Simulation summary

[r²SCAN+U+rVV10 shifted to the HSE06 gap] Pb₃VCl₈ (C222): calculated blueshift of the absorption onset from the bandgap = 0.24 eV, E_onset (direct absorption, α = 10/μm) = 4.21 eV, 589 nm absorption coefficient due to k-conserving transitions = 0.00 per μm, ideal solar cell efficiency for a 0.5 μm thick absorber with direct absorption only = 7.2 %